DFT results

| Formula | Theory | Remark | Rate constant k(25 °C) per path for descent of the step by hopping [s⁻¹] | Rate constant k(100 °C) per path for descent of the step by hopping [s⁻¹] | Rate constant k(250 °C) per path for descent of the step by hopping [s⁻¹] | Rate constant k(400 °C) per path for descent of the step by hopping [s⁻¹] |
|---|---|---|---|---|---|---|
| a single Ti adatom at a close-packed step of Nb(110) | transition-state theory on RPBE with PBEsol's prefactor | the same calculation in r2SCAN+rVV10 missed its lab check on barriers; functionals disagree on its spin; the slab's magnetism may be an artefact | 8.9e-08 | 0.00080 | 25 | 8000 |
| isolated Fe adatom at the B-type step (triangular microfacet) on Ag(111) | transition-state theory on RPBE with r²SCAN+rVV10's prefactor | the same calculation in r2SCAN+rVV10 missed its lab check on barriers | 270000 | 6.9e+06 | 2.7e+08 | 2.1e+09 |
| Zn adatom at a close-packed Ir(100) step | transition-state theory on r²SCAN+rVV10 | this method missed its lab check on barriers | 0.00014 | 0.30 | 1800 | 230000 |
| Pd adatom at a close-packed Rh(100) step | transition-state theory on PBEsol | the same calculation in r2SCAN+rVV10 missed its lab check on barriers | 9.8e-08 | 0.00081 | 24 | 7100 |
| Sn adatom at a close-packed Ta(110) step | transition-state theory on RPBE with PBEsol's prefactor | the same calculation in r2SCAN+rVV10 missed its lab check on barriers | 0.16 | 69 | 68000 | 3.1e+06 |
| isolated Sn adatom at the B-type step (triangular microfacet) on Au(111) | transition-state theory on PBEsol with r²SCAN+rVV10's prefactor | the same calculation in r2SCAN+rVV10 missed its lab check on barriers | 22000 | 850000 | 5.3e+07 | 5.3e+08 |
| a single W adatom at a B step (with a triangular microfacet) of Ru(0001) | transition-state theory on r²SCAN+rVV10 with PBEsol's prefactor | this method missed its lab check on barriers; the adatom is metastable, as it's lower once it enters or rearranges the surface; the program warned about an electronic state; the slab's magnetism may be an artefact | 1.1e-07 | 0.00086 | 23 | 6600 |
| isolated Pt adatom at the B-type step (triangular microfacet) on Al(111) | transition-state theory on PBEsol with r²SCAN+rVV10's prefactor | the same calculation in r2SCAN+rVV10 missed its lab check on barriers; the adatom is metastable, as it's lower once it enters or rearranges the surface | 64 | 8400 | 2.2e+06 | 4.7e+07 |
| a single Sn adatom at an A step (with a square microfacet) of Pt(111) | transition-state theory on r²SCAN+rVV10 with PBEsol's prefactor | this method missed its lab check on barriers; the slab's magnetism may be an artefact | 1.1e+06 | 1.9e+07 | 5.1e+08 | 3.1e+09 |
| single Al adatom at a type-A step edge (square microfacet) of Mg(0001) | transition-state theory on RPBE with r²SCAN+rVV10's prefactor | the same calculation in r2SCAN+rVV10 missed its lab check on barriers; the adatom is metastable, as it's lower once it enters or rearranges the surface | 6.1e+06 | 7.7e+07 | 1.4e+09 | 6.9e+09 |
| single Zr adatom at a type-A step edge (square microfacet) of Os(0001) | transition-state theory on RPBE with r²SCAN+rVV10's prefactor | the same calculation in r2SCAN+rVV10 missed its lab check on barriers | 33 | 5200 | 1.7e+06 | 4e+07 |
| isolated Cu adatom at the B-type step (triangular microfacet) on Ti(0001) | transition-state theory on PBEsol | the same calculation in r2SCAN+rVV10 missed its lab check on barriers | 0.0024 | 2.4 | 6300 | 500000 |
| single Al adatom at a type-A step edge (square microfacet) of Ni(111) | transition-state theory on r²SCAN+rVV10 with RPBE's prefactor | this method missed its lab check on barriers | 51000 | 1.9e+06 | 1.2e+08 | 1.1e+09 |
| single Ir adatom at a type-A step edge (square microfacet) of Re(0001) | transition-state theory on r²SCAN+rVV10 | this method missed its lab check on barriers | 1.2e-05 | 0.036 | 350 | 56000 |
| single Pt adatom at a type-A step edge (square microfacet) of Cu(111) | transition-state theory on RPBE with r²SCAN+rVV10's prefactor | the same calculation in r2SCAN+rVV10 missed its lab check on barriers; the adatom is metastable, as it's lower once it enters or rearranges the surface | 0.00071 | 0.87 | 2800 | 250000 |